Simulation summary

infinite-layer CaCuO2, -0.75% uniaxial strain along [110] by GGA-PBEsol → softest optical mode frequency at q = 0 (negative if unstable) 113.4 cm^-1
LaFe2Si2 (I4/mmm, No. 139) by r²SCAN → softest optical mode frequency at q = 0 (negative if unstable) 134.5 cm^-1
Ti4ZnCoN2 (Amm2, No. 38), +2.4% biaxial strain in the (010) plane by GGA-PBEsol → softest optical mode frequency at q = 0 (negative if unstable) -40.75 cm^-1
ordered Mg0.25Cd0.75Se0.25Te0.75 (Pmm2, No. 25), +2% uniaxial strain along [010] by GGA-PBEsol → softest optical mode frequency at q = 0 (negative if unstable) 32.25 cm^-1
LiRhF4 (Cmmm), +2.4% uniaxial strain along [010], other dimensions held by GGA-PBEsol → softest optical mode frequency at q = 0 (negative if unstable) 62.44 cm^-1
BaMgPH (P6_3mc, No. 186), -3% biaxial strain in the (0001) plane by GGA-PBEsol → softest optical mode frequency at q = 0 (negative if unstable) 67.68 cm^-1, mean clamped-ion dielectric constant 7.254, n_∞ (orientational average) 2.693
ScHf3Zr2 (P-62m, No. 189) by GGA-PBEsol → softest optical mode frequency at q = 0 (negative if unstable) 94.93 cm^-1, phonon contribution to the basal-plane electrical resistivity at room temperature 36.73 μΩ cm, c-axis ρ_e-ph at room temperature 46.37 μΩ cm, electron-phonon coupling strength λ 0.347, conduction-electron mean free path at room temperature 5.559 nm
V2Fe (P-3m1, No. 164), at 7.5 GPa by HISS → softest optical mode frequency at q = 0 (negative if unstable) 283.2 cm^-1
ordered Hg0.75Zn0.25Se (I-42m, No. 121) by PET-MAD-S 1.6 (machine-learned potential) → softest optical mode frequency at q = 0 (negative if unstable) 22.98 cm^-1
KNa2Au3P2 (R-3m, No. 166) by r²SCAN → softest optical mode frequency at q = 0 (negative if unstable) 27.58 cm^-1
Be2Pb2P3Sb (C2) by r²SCAN → softest optical mode frequency at q = 0 (negative if unstable) 63.07 cm^-1
ordered Ge0.25Si0.75 (P-3m1, No. 164) by GFN1-xTB (tight binding) → softest optical mode frequency at q = 0 (negative if unstable) 57.72 cm^-1